trigonal PtNiBa2O6 (space group P-3m1, No. 164) / hybrid DFT (HSE06) / calculated VBM–CBM gap: 2.48 eV
tetragonal ZnTiHf (space group I4mm, No. 107) / DFT (r2SCAN) / calculated VBM–CBM gap: 0.00 eV
tetragonal BaCs4I6 (space group I4/mmm, No. 139) / DFT (r2SCAN) / calculated VBM–CBM gap: 3.55 eV
tetragonal BeLi2Cl4 (space group I-42m, No. 121) / DFT (r2SCAN) / calculated VBM–CBM gap: 6.91 eV
tetragonal YTlLi2O4 (space group I-4m2, No. 119) / hybrid DFT (HSE06) / calculated VBM–CBM gap: 1.65 eV
rhombohedral Sn6TiBa7O21 (space group R-3, No. 148) / hybrid DFT (HSE06) / calculated VBM–CBM gap: 3.40 eV
rhombohedral H3OBF4 (space group R3, No. 146) / r2SCAN+rVV10 / calculated VBM–CBM gap: 8.37 eV
monoclinic Ga2CuGe2P5 (space group C2, No. 5) / DFT (r2SCAN) / calculated VBM–CBM gap: 1.01 eV
MgMn2Bi2 (space group P-3m1) / hybrid DFT (HSE06) / calculated VBM–CBM gap: 0.32 eV
monoclinic ZrPoO4 (space group C2/c, No. 15) / DFT (r2SCAN) / calculated VBM–CBM gap: 3.22 eV
defect chalcopyrite Ga2HgS4 / hybrid DFT (HSE06) / calculated VBM–CBM gap: 2.66 eV [measured: band gap 2.84 eV (single crystal, photoelectric measurements)]
cubic Pb2BrCl3 (space group Pn-3m, No. 224) / DD-r2SCANH with spin-orbit coupling / calculated VBM–CBM gap: 3.97 eV